Au2 Co1 In1 Pd1 (P3m1, no. 156) was studied in r²SCAN, where its lattice parameter a equals 4.310 Å and its cell parameter along the c axis equals 5.666 Å.
Within r²SCAN, Sb substituting for P in Cu2PS4 (I-42m) (1 in 8) is found to have a lattice parameter a of 5.411 Å, a cell parameter along the c axis of 9.340 Å, an average bond length at the dopant site (4 nearest neighbors) of 2.366 Å and a relative change in volume per atom of 0.622 %.
Ag1 Ba1 Pb6 (P4/mmm, no. 123) was studied in r²SCAN, where its lattice parameter a equals 5.040 Å, its cell parameter along the c axis equals 10.59 Å, its ρ equals 9.186 g/cm3, its average nearest-neighbor distance equals 3.189 Å and its avg. distance from Ag to its 8 NNs equals 3.062 Å.
Ca3 Ga4 Ni2 (C2/m, no. 12) was studied in r²SCAN, where its lattice parameter a equals 10.74 Å, its cell length b equals 4.280 Å, its cell parameter along the c axis equals 8.166 Å, its ρ equals 4.699 g/cm3, its average nearest-neighbor distance equals 2.606 Å and its interaxial angle β in the conventional cell equals 103.5 degrees.
Within r²SCAN, aluminum on the mercury site (Al_Hg) (next to 2 Se and 2 Te) in Hg3 Mg1 Se2 Te2 (Pmm2, no. 25) (1-in-12 replacement) is found to have a lattice parameter a of 4.481 Å, a cell length b of 4.533 Å, a cell parameter along the c axis of 12.46 Å, an average bond length at the dopant site (4 nearest neighbors) of 2.551 Å and a relative change in volume per atom of -0.375 %.
Within r2SCAN+D3(BJ), sulfur on the chlorine site (S_Cl) in Br2 Cl2 Re1 (Immm, no. 71) (1-in-12 replacement) is found to have a lattice parameter a of 6.682 Å, a cell length b of 7.998 Å, a cell parameter along the c axis of 9.289 Å, a mean distance between the dopant and the closest atom of 2.118 Å and a relative change in volume per atom of -0.321 %.
Within r²SCAN, indium on the iron site (In_Fe) in Al3 Fe2 Si1 (Fd-3m, no. 227) (1-in-8 replacement) is found to have a lattice parameter a of 10.86 Å, an average bond length at the dopant site (12 nearest neighbors) of 2.704 Å and a relative change in volume per atom of 5.593 %.
Within r²SCAN, cobalt on the nickel site (Co_Ni) in Ga5 Ni1 (I4/mcm, no. 140) (1-in-4 replacement) is found to have a lattice parameter a of 6.254 Å, a cell parameter along the c axis of 9.604 Å, an average bond length at the dopant site (10 nearest neighbors) of 2.532 Å and a relative change in volume per atom of -0.535 %.
P1 Pt3 Se4 Y8 (R-3m, no. 166) was studied in r²SCAN, where its lattice parameter a equals 8.049 Å and its cell parameter along the c axis equals 20.80 Å.
Potassium on the strontium site (K_Sr) in H3 N1 O6 Sr2 (P-62m, no. 189) (1-in-4 replacement) was studied in r²SCAN, where its lattice parameter a equals 6.647 Å, its cell parameter along the c axis equals 3.601 Å, its average bond length at the dopant site (15 nearest neighbors) equals 2.833 Å and its relative change in volume per atom equals 2.841 %.
O9 Pb3 Ti1 Zr2 (P3m1, no. 156) was studied in r²SCAN, where its lattice parameter a equals 5.788 Å and its cell parameter along the c axis equals 7.202 Å.
Within r²SCAN, Ge2 Rh3 (P-3m1, no. 164) is found to have a lattice parameter a of 4.071 Å and a cell parameter along the c axis of 5.221 Å.
Germanium on the silicon site (Ge_Si) (site 1 of 3) in Ga1 Pt3 Si4 Sr2 (C222, no. 21) (1-in-12 replacement) was studied in r²SCAN, where its lattice parameter a equals 6.050 Å, its cell length b equals 6.073 Å, its cell parameter along the c axis equals 10.14 Å, its average bond length at the dopant site (4 nearest neighbors) equals 2.515 Å and its relative change in volume per atom equals 0.618 %.
Within r²SCAN, Y5HfP6 (C2/m) is found to have a lattice parameter a of 6.850 Å, a cell length b of 11.86 Å, a cell parameter along the c axis of 6.850 Å, a ρ of 5.120 g/cm3, an average nearest-neighbor distance of 2.740 Å and an interaxial angle β in the conventional cell of 109.5 degrees.
Within r²SCAN, YSc2Pt9 (P4/mmm) is found to have a lattice parameter a of 4.022 Å and a cell parameter along the c axis of 12.04 Å.
Hf1 Se8 Sn3 (P-1, no. 2) was studied in rVV10, where its lattice parameter a equals 3.896 Å, its cell length b equals 6.822 Å and its cell parameter along the c axis equals 12.70 Å.